First-principles data

Compound, Theory, Remark, Result
Zn monomer on Cu(100), r2SCAN+rVV10, this method missed its lab check on barriers, "adatom migration barrier for hopping in the most favorable direction 0.383 eV; E_a (exchange mechanism, adatom with surface atom) 0.923 eV"
a single N adatom on bare β-Si3N4(0001), rev-vdW-DF2, "the same calculation in r2SCAN+rVV10 missed its lab check on barriers; it may sink or react before it hops; the surface is metastable, as it has a lower form", adatom migration barrier for hopping in the most favorable direction 2.332 eV